Simulation summary

crystal, case, method, remark, core-level Zr 3d binding-energy shift (relative to the perfect crystal) [eV], initial-state part of the Zr 3d shift (relative to the perfect crystal) [eV], final-state (screening) part of the Zr 3d shift (relative to the perfect crystal) [eV]
monoclinic zirconium(IV) oxide, "Va_O–Ti_Zr, charge +2, on the O site with 3 Zr at 2.05 to 2.16 Å, atom: Zr with 6 O at 2.04 to 2.23 Å, 2.3 Å from the defect", r2SCAN ΔSCF, "such values missed their lab check, which had only other elements", 0.44, 0.44, 0.00